Computed values

We ran PBE on the (1 0 0) surface plane of InN4ScY2 [I4/mmm, no. 139] (9.5 Å slab) and found that its mean nearest-neighbour (NN) spacing is 2.272 Å, its geometric slab thickness excluding atomic radii is 7.206 Å and its min. internuclear distance is 2.158 Å.